Formula  Space group  Functional  Theoretical density [g cm⁻³]  E_hull (compound itself excluded from the hull) [meV/atom]  Crystal binding energy relative to isolated atoms [eV/atom]  Fermi-level density of states [per eV per atom]
cubic yttrium magnesium cobalt germanide Y4MgCo6Ge6  Im-3m  DFT-r2SCAN  6.86  68  4.63  0.40